DFT results

Crystal; Symmetry; Method; D(E) averaged from about 0.2 eV below to about 0.2 eV above EF [states/eV per atom]
tetragonal Ta2Cu2In; I4/mmm; BEEF-vdW; 0.922